Si(111) with one H on each top Si atom, etch step (*Si)3SiH + H2O(g) → (*Si)3Si(OH) + H2(g) (H2O replacing H), 1.15 nm² supercell by transition-state theory on r²SCAN+rVV10 (remark: this method missed its lab check on barriers) => base-10 logarithm of the forward rate per unoccupied site in s⁻¹, from the gas at 1 Torr, 25 °C -19.7, base-10 logarithm of the forward rate per unoccupied site in s⁻¹, from the gas at 1 Torr, 250 °C -10.2, base-10 logarithm of the forward rate per unoccupied site in s⁻¹, from the gas at 1 Torr, 600 °C -4.9, common logarithm of the elementary-step rate constant in s⁻¹ at 25 °C, referenced to the adsorbed state -13.1
amorphous SiO2 surface with 1.4 free OH/nm², etch step (*O)3Si(OH) + HF(g) → (*O)2SiF(OH) + *OH (HF breaking the Si-O back bond, with a neighbouring group of the surface as the proton's relay), initial d(Si-O) = 1.62, 1.64, 1.64, 1.66 Å at the reacting Si, 1.64 Å bond broken, cell area 1.45 nm² by transition-state theory on RPBE//r²SCAN+rVV10 (remark: r2SCAN+rVV10 missed its lab check on barriers; one patch of a glass that a learned potential made; one site of one small amorphous model; other bonds change too; the surface is metastable, as it has a lower form) => log10 of the forward rate per vacant site (s⁻¹) from the gas at a reactant partial pressure of 1 Torr and 25 °C -24.3, log10 of the forward rate per vacant site (s⁻¹) from the gas at a reactant partial pressure of 1 Torr and 250 °C -12.9, log10 of the forward rate per vacant site (s⁻¹) from the gas at a reactant partial pressure of 1 Torr and 600 °C -6.9, decadic logarithm of the barrier-crossing rate constant in s⁻¹ from the adsorbed state at 25 °C -16.7
otherwise chlorine-covered silicon (001)-(2×1) surface, reaction C2H4(g) → C2H4* (addition to dangling bonds; one C atom bonds to each site) at the two atoms of one dimer (bare Ge and bare Ge), 2.36 nm² supercell by transition-state theory on ωB97M-V//r²SCAN+rVV10 (remark: r2SCAN+rVV10 missed its lab check on barriers) => log10 of the rate in s⁻¹ per unoccupied site for gas-phase reactant at 1 Torr crossing the barrier at 400 °C 4.8, log10 of the rate in s⁻¹ per unoccupied site for gas-phase reactant at 1 Torr crossing the barrier at 600 °C 4.1, log10 of the rate in s⁻¹ per unoccupied site for gas-phase reactant at 1 Torr crossing the barrier at 800 °C 3.7, log10 of the rate in s⁻¹ per unoccupied site for gas-phase reactant at 1 Torr crossing the barrier at 1000 °C 3.5, log k (base 10, s⁻¹) referenced to the adsorbed state, T = 400 °C 8.6, log k (base 10, s⁻¹) referenced to the adsorbed state, T = 600 °C 9.5